PET-OMAD-S (machine-learned potential) run on RuMoNb2 (space group P4/mmm), neutral niobium-on-ruthenium antisite, pure-element reservoirs, 32-atom supercell finished: formation energy = 0.52 eV
r2SCAN+rVV10 run on ZnCdMgO3 (space group P6_3mc), neutral zinc-on-magnesium antisite, pure-element reservoirs, 48-atom supercell finished: formation energy = 2.44 eV